First-principles data

## lithium chromium oxide (LiCrO2) (space group Cmc2_1)
r2SCAN+U results
modulus of rigidity (G): 64 GPa
Young's modulus: 165 GPa

## Zr2VB2 (space group P4/mbm)
r²SCAN results
bulk modulus K: 171 GPa

## TiVO3 (space group R3c)
HSE results
V/N: 10.3 A^3/atom

## Ga2O2(SeO3) (space group C2/m)
r2SCAN+rVV10 results
total magnetic moment per atom: 0.00 μB/atom